Pa2NHSe2 (Ibam, no. 72) was studied in r2SCAN meta-GGA, where its ΔE_f equals -1.6 eV per atom.
Within r2SCAN meta-GGA, Ru5CuAl6 (Immm, no. 71) is found to have a ΔE_f of -0.7 eV per atom.
CdNi2AsO6 (P1) was studied in r2SCAN+U, where its ΔE_f equals -1.3 eV per atom.
Within r2SCAN meta-GGA, CaLaPdPt (F-43m, no. 216) is found to have a ΔE_f of -0.9 eV per atom.
Within r2SCAN meta-GGA, LaIrGe (P213, no. 198) is found to have a ΔE_f of -0.9 eV per atom.
Within r2SCAN meta-GGA, CaLaCuGa (F-43m, no. 216) is found to have a ΔE_f of -0.3 eV per atom.
Sc2Pt4AlSi (Amm2, no. 38) was studied in r2SCAN meta-GGA, where its ΔE_f equals -1.2 eV per atom.
Sc4CBi2N (P-3m1, no. 164) was studied in r2SCAN meta-GGA, where its ΔE_f equals -1.0 eV per atom.
MnScInSe3 (P21/m, no. 11) was studied in r2SCAN+rVV10, where its ΔE_f equals -1.2 eV per atom.
Within r2SCAN+rVV10, C15H13N3 (P21, no. 4) is found to have a ΔE_f of 0.0 eV per atom.
Sr2OIBr (C2/m, no. 12) was studied in r2SCAN+rVV10, where its ΔE_f equals -2.5 eV per atom.
La2Ir3AuGe4 (P-4m2, no. 115) was studied in r2SCAN meta-GGA, where its ΔE_f equals -0.8 eV per atom.